Simulation summary

a free-standing (101) film of 3 cation layers cut from polar orthorhombic (Pca21) HfO2, polar axis c, bare, faces named by its polarization as cut; LDA on r2SCAN+rVV10 geometries (remark: not checked against measurements); energy of the parent bulk crystal relative to the bulk monoclinic (P21/c) phase: 48.6 meV per cation
free-standing (100) slab of nonpolar orthorhombic (Pbcn) ZrO$_{2}$ with 6 cation layers, indexed on a 5.0 × 5.6 × 5.2 Å cell, in-plane lattice relaxed, with areas as cut, bare; LDA on r2SCAN+rVV10 geometries (remark: not checked against measurements); energy of the parent bulk crystal relative to the bulk monoclinic (P21/c) phase: 198.1 meV per cation
freestanding (001)-oriented Hf$_{0.5}$Zr$_{0.5}$O$_{2}$ thin film 6 cation layers thick, cut from the ferroelectric orthorhombic Pca2_1 phase, polar axis c, Hf and Zr in alternate planes, with 2 × (O replaced by NH) on each face per 26 Å² cell, faces named by its polarization as cut; LDA on r2SCAN+rVV10 geometries (remark: not checked against measurements); energy of the parent bulk crystal relative to the bulk monoclinic (P21/c) phase: 43.9 meV per cation